Compound; Space group; System; Theory; Remark; Valence band maximum below the vacuum level [eV]; observed
orthorhombic HInO2(100) surface; Pmn21, #31; 13.3 Å film; DFT (PBE); -; 6.4; -
monoclinic V2MgO6(010) surface; C2/m, #12; 5.2 Å film; r2SCAN meta-GGA; -; 8.0; -
trigonal ordered Mg0.5Cd0.5Te(11-20) surface; P3m1, #156; 4.6 Å film; DFT (PBE); -; 5.8; -
monoclinic MgSiO3(100) surface; C2/m, #12; 15.5 Å film; DFT (PBEsol); -; 6.6; -
ferroelectric NaNO2(100) surface; -; 8.9 Å film; LAK; -; 5.8; -
3R-MoTe2; -; sheet, 3 layers; HSE06@PBE; doubtful; 4.9; MoTe2 (P63/mmc): ionisation energy = 4.9 eV ((0001) face, photoemission)
BiSbTe3; -; Bi_Sb^× in a sheet, 20-atom cell; DFT-LDA; -; 5.4; -
InBi2SbTe3Se3; -; sheet; r2SCAN+D3(BJ); doubtful; 5.6; -
tetragonal TaAlO4(110) surface; I41md, #109; 6.9 Å film; DFT (PBE); -; 8.0; -
rutile MgF2(101) surface; P42/mnm, #136; 5.2 Å film; DFT (PBE); -; 8.4; -
GeO2; -; (101) film, about 7 Å thick, with Se for the outermost O; DFT (PBEsol); -; 5.3; -
monoclinic ordered In0.5Ga0.5N(010) surface; Cm, #8; 8.4 Å film; DFT (PBEsol); -; 5.5; -
norsethite MgBaC2O6(11-20) surface; R-3m, #166; 7.6 Å film; DFT (PBE); -; 6.4; -
tetragonal InLiO2(100) surface; -; 6.5 Å film; PBE+rVV10L; -; 5.5; -
alpha-SnS(110) surface; Pnma, #62; 9.5 Å film; DFT (PBE); -; 5.2; SnS (Pnma): ionisation energy = 4.71 eV (single crystal, 300 K, XPS)
ordered W0.5Mo0.5STe; -; sheet, under +2.4% of biaxial strain in its plane; DFT (PBEsol); -; 5.2; -